Computed values

Formula, Space group, Method, Refractive index at 589 nm nearly normal to the bc plane, Refractive index at 589 nm at 3° to the c axis, Refractive index along the b axis at 589 nm
Mg2Mn3O8, C2/m, r²SCAN+U shifted to the HSE06 gap, 2.24, 2.40, 2.42